DFT results

Calculations on MoCl5 adsorbed on a full inhibitor layer of aniline (bound by aniline → C6H6N* + H*; 3.6 per nm²), less one molecule per cell, on clean CoSi₂(111) surface with Si-Co-Si trilayer termination (supercell area of 1.10 nm²) with r2SCAN+rVV10 yield a shortest distance from the molecule's Mo to an inhibitor's N of 2.37 Å, a shortest distance from the molecule's Cl to the surface's Si of 2.17 Å, a height of the precursor's Mo above the undisturbed layer's top heavy atom of -1.4 Å and a net Bader charge of the adsorbed molecule of -1.39 e.